Computed values

## Ca2ZnGe3 in Pmm2, no. 25
r2SCAN results
optical reflectivity R at 450 nm: 51 %
optical reflectivity R at 550 nm: 40 %
optical reflectivity R at 633 nm: 34 %
optical reflectivity R at 650 nm: 34 %